DFT results

1. trigonal lithium metaniobate: TPSSh (remark: doubtful: it includes the strain energy of another functional's geometry) relative energy vs. the P4mm polymorph -70.99 meV per atom